DFT results

substrate-free HfO2 film 6 cation layers thick, cut parallel to the (001) plane of the monoclinic P21/c crystal, 2×1 cell, bare, doped with 2 In for Hf and 1 O vacancy per 53 Å² cell, dopants in the middle layers by r2SCAN+rVV10 (remark: not checked against measurements) -> mean effective coordination number of In 5.6, mean bond length of In 2.150 Å, mean Bader charge of In 1.94 e, shortest distance from In to In 3.87 Å, shortest distance from In to O vacancy 2.12 Å, mean change in the bond vectors far from the dopants 0.04 Å